We ran PBEsol on hexagonal ScZnTl (P63/mmc) and found that its mean atomic volume is 19.7 A^3/atom.
When orthorhombic Al4SbAs3 (Pmm2) is calculated with GFN1-xTB (tight binding), the mean atomic volume is 22.5 A^3/atom.
We ran PBEsol on Nb3TiO8 (P2/m) (-1.5% uniaxial strain along [001]) and found that its mean atomic volume is 11.3 A^3/atom.
We ran MACE-MPA-0 (machine-learned potential) on hexagonal HfCo6Ge3Si3 (P-6m2) (+0.75% axial strain in the [11-20] direction) and found that its mean atomic volume is 12.7 A^3/atom.